Computed values

At the vdW-DF-cx level, a (001) slab of orthorhombic CoB (Pnma) (7.8 Å thick) (remark: doubtful: it includes the strain energy of another functional's geometry) shows a surface energy of 3.90 J/m^2.
According to DFT-LDA, a 2D slab of orthorhombic PbSnS$_{2}$ (Amm2) (3L) has a cleavage energy E$_{cl}$ of 0.50 J/m^2.
At the PBE+D3(BJ) level, monoclinic Cd$_{3}$Br$_{5}$Cl (Cm) shows a mean Cl–neighbor distance (3 nearest neighbors) of 2.682 angstrom and a mean Br–neighbor distance (3 nearest neighbors) of 2.789 angstrom.
At the DFT (PBEsol) level, neutral selenium on the tellurium site (next to 2 Cd and 4 Mg) in orthorhombic ordered Mg$_{0.5}$Cd$_{0.5}$Se$_{0.25}$Te$_{0.75}$ (Pmmm) (cell size N$_{atoms}$ = 32) shows an electronic DOS in a window of about ±0.4 eV centered on the Fermi energy of 0.161 states/eV per atom.